Computed values

1. In3Al4P2As5 (space group No. 8), neutral phosphorus-on-arsenic antisite (site 4 of 5), periodic cell with 42 atoms: DFT-PBEsol calculated widest gap near the Fermi level 1.077 eV, calculated gap between filled and empty levels 1.077 eV
2. In3Al3As4Sb2 (space group No. 21), neutral antimony-site vacancy, periodic cell with 24 atoms: DFT-HSE06 calculated widest gap near the Fermi level 0.426 eV, calculated gap between filled and empty levels 0.000 eV